Calculated properties

a film of ZrSi2-type HfGe2(001) on SiO2(100) (I-42d) was studied in r2SCAN+rVV10 (remark: this method failed a lab check: work of separation), where its interfacial work of separation equals 0.72 J/m2.
YPdPt2Ge2 (P-3m1) was studied in DFT (r2SCAN), where its main component V_zz of the EFG tensor at Pt equals 6.60 ×10²¹ V/m² and its Pt-site field-gradient asymmetry parameter equals 0.00.
AuMg2Sr2 (C2/c) was studied in DFT (r2SCAN), where its main component V_zz of the EFG tensor at Au equals -6.82 ×10²¹ V/m², its Au-site field-gradient asymmetry parameter equals 0.57, its abs(C_Q) for Au equals 90.1 MHz and its highest ν_NQR(Au) equals 47.5 MHz.
Within DFT (r2SCAN), Hf2BiBa3O9 (P-3m1) is found to have a magnetic moment of 0.00 μ_B/atom.
Mo2WTe6 (P3m1) was studied in HSE06 + spin-orbit coupling, where its undoped electrical conductivity over relaxation time along the c axis at 600 K equals 0.00026 ×10¹⁸ per Ω m s and its undoped electrical conductivity over relaxation time along the c axis at 900 K equals 0.0061 ×10¹⁸ per Ω m s.
Bi(0001) on top of K-terminated KMgF3(001) was studied in r2SCAN+rVV10 (remark: this method failed a lab check: a work of adhesion's change between two substrates), where its interfacial work of separation equals 0.17 J/m2 and its W_adh (upper limit 2 × metal surface energy) equals 0.17 J/m2.
Within r2SCAN+rVV10, a film of rhombohedral Al6Ge5(10-11) on columbite MgNb2O6(100) is found to have an interfacial work of separation of 1.19 J/m2.
GaAu4Cu4 (I4/mmm) was studied in DFT (r2SCAN), where its Cu-site field-gradient asymmetry parameter equals 0.36, its main component V_zz of the EFG tensor at Au equals 7.04 ×10²¹ V/m² and its Au-site field-gradient asymmetry parameter equals 0.11.